Q: What does r2SCAN give for SrBi2HfO6 [R3, No. 146]?
A: The heat of formation is -2.37 eV atom⁻¹.

Task: estimate the r2SCAN result for Sr2Ag3Sn [Cm, No. 8].
Answer: heat of formation -0.40 eV atom⁻¹

Task: estimate the r2SCAN result for Mg2Pd4AuBi [R-3m, No. 166].
Answer: reflectance at 450 nm 48 %, reflectance at 550 nm 51 %, reflectance at 633 nm 56 % and reflectance at 650 nm 57 %

Q: What does r2SCAN give for La2Pt4Zn3Ga [P-4m2, No. 115]?
A: The computed E_gap with SO coupling is 0.00 eV.